DFT results

Q: What does GGA-PBEsol give for Zr3ScFeCo3 in C2/c (remark: doubtful: it relaxed to a cell whose proportions differ from the given one's by over 8%)?
A: The formation energy is -0.3 eV per atom.

Q: What does r2SCAN+rVV10 give for a neutral vacancy on the Te sublattice (site 3 of 4) in Hf₃SSeTe₄ in P3m1, trigonal (relative to the pure elements, supercell of 36 atoms)?
A: The formation energy is 3.5 eV.